Simulation summary

Formula & Space group & Method & Result \\
\hline
Br$_{12}$Mn$_5$Ni & C2/m & r2SCAN+U+rVV10 & minimum Ni–Br interatomic distance 2.58 Å; minimum Mn–Br interatomic distance 2.68 Å \\
Eu$_2$NbO$_7$Sc & Imma & r2SCAN meta-GGA & electron mass parallel to the a-axis 17 m0; m$_e$*[010] 17 m0 \\
MgNb4Pt5 & P4/mmm & r2SCAN meta-GGA & Fermi-level density of states 0.40 per eV per atom \\
TaRhIrAl & I-4m2 & r2SCAN meta-GGA & elastic shear modulus 100 GPa; Young's modulus 266 GPa; negative ratio of transverse to axial strain 0.33; ρ 14.1 g/cm3; incompressibility K 257 GPa; elastic anisotropy (universal index) 0.90 \\
Mg$_3$Pd$_4$Y$_2$ & P$\bar{3}$m1 & r2SCAN meta-GGA & interband ε$_2$ at 3 eV 7.0; interband ε$_2$ at 5 eV 5.7 \\
BaCuGaIr & R3m & r2SCAN meta-GGA & number of electrons in occupied 4s states per Ga atom 1.4; DOS-weighted average of E − E$_F$ over occupied Ga 4s states -7.02 eV; number of electrons in occupied 4p states per Ga atom 2.6; DOS-weighted average of E − E$_F$ over occupied Ga 4p states -3.16 eV \\
IPdPr & P$\bar{3}$m1 & r2SCAN+rVV10 shifted to the HSE06 gap & refractive index perpendicular to the c axis at 589 nm 2.60; real part of the refractive index for E ∥ c at 589 nm 2.52 \\
In$_4$MnS$_8$Zn & Cm & r2SCAN+rVV10 & elastic stiffness constant C$_{44}$ 27.9 GPa; elastic stiffness constant C$_{55}$ 13.7 GPa; elastic stiffness constant C$_{66}$ 12.0 GPa; elastic stiffness constant C$_{15}$ 0.9 GPa; elastic stiffness constant C$_{25}$ 1.6 GPa; elastic stiffness constant C$_{35}$ -7.9 GPa \\
ordered ZrSe$_{0.5}$S$_{1.5}$ & C2/m & r2SCAN+rVV10 & average atomic basin volume of zirconium from Bader analysis 12.5 Å³; average atomic basin volume of selenium from Bader analysis 31.8 Å³; average atomic basin volume of sulfur from Bader analysis 29.5 Å³ \\
Cs3Al2P3 & P21/m & r2SCAN+rVV10 & elastic stiffness constant C$_{44}$ 12.1 GPa; elastic stiffness constant C$_{55}$ 22.5 GPa; elastic stiffness constant C$_{66}$ 12.8 GPa; elastic stiffness constant C$_{15}$ -8.0 GPa; elastic stiffness constant C$_{25}$ 1.5 GPa; elastic stiffness constant C$_{35}$ 5.5 GPa \\
Br$_5$CsCuTl$_2$ & I422 & r2SCAN+U+rVV10 & formation energy from the elements -1.04 eV per atom \\
Cl$_6$PuRbSr & P$\bar{3}$1c & r2SCAN+rVV10 & hull distance 77 meV/atom; E$_{coh}$ per atom 4.15 eV per atom; ρ 3.37 g/cm3; spin-orbit-corrected formation energy per atom -2.544 eV per atom \\
IrNb$_4$Ti$_4$ & I4/mmm & r2SCAN meta-GGA & absolute value of the nuclear quadrupole coupling constant of niobium 13.7 MHz; highest-frequency Nb NQR line 2.10 MHz \\
NiScZr & Pnma & r2SCAN meta-GGA & elastic stiffness constant C$_{11}$ 126 GPa; elastic stiffness constant C$_{12}$ 70.4 GPa; elastic stiffness constant C$_{13}$ 88.6 GPa; elastic stiffness constant C$_{22}$ 155 GPa; elastic stiffness constant C$_{23}$ 76.9 GPa; elastic stiffness constant C$_{33}$ 159 GPa \\
MgRh2Pt & Imma & r2SCAN meta-GGA & interband ε$_2$ at 0.5 eV 138; interband ε$_2$ at 0.75 eV 85; interband ε$_2$ at 1 eV 52; interband ε$_2$ at 1.25 eV 37; interband ε$_2$ at 1.5 eV 29; interband ε$_2$ at 2 eV 17 \\
CuNb$_2$Se$_4$ & P3m1 & r2SCAN+rVV10 & hyperbolic window width 0.20 eV; interband ε$_2$ averaged over 800–2500 nm 3.2 \\
La$_2$Mg$_3$Sc & P4/mmm & r2SCAN meta-GGA & formation energy from the elements -0.07 eV per atom \\
Ag$_2$RhSr$_5$ & C2/c & r2SCAN meta-GGA & average atomic basin volume of strontium from Bader analysis 26.3 Å³; average atomic basin volume of rhodium from Bader analysis 47.2 Å³; average atomic basin volume of silver from Bader analysis 53.3 Å³ \\
AgAuBi$_2$Sr$_2$ & P3m1 & r2SCAN+rVV10 & volume 29.3 A^3/atom \\
ordered K$_{0.25}$Na$_{0.75}$H & I4/mmm & r2SCAN meta-GGA & minimum Na–H interatomic distance 2.30 Å; minimum K–H interatomic distance 2.55 Å \\
Hf$_6$In$_2$Pd & P$\bar{6}$2m & r2SCAN meta-GGA & ε′(633 nm) 3.2; absorptive part ε$_2$ of the complex permittivity for 633 nm light 20 \\
TiNb2Zn6 & P6/mmm & r2SCAN meta-GGA & closest Zn–Zn contact distance 2.42 Å; minimum Ti–Zn interatomic distance 2.84 Å; minimum Nb–Zn interatomic distance 2.85 Å \\
jeppeite (K$_2$O$_{13}$Ti$_6$) & C2/m & r2SCAN meta-GGA & hole effective mass along the b axis 3.5 m0; effective mass of holes at 11° to the bc-plane normal 32 m0 \\
Cr$_2$Te$_3$ & P$\bar{3}$1c & r2SCAN meta-GGA & volume-specific absorption cross-section σ$_{abs}$/V of a small sphere in H₂O (400–700 nm) 14 μm²/μm³; volume-specific absorption cross-section σ$_{abs}$/V of a small sphere in H₂O (700–1350 nm) 7.1 μm²/μm³ \\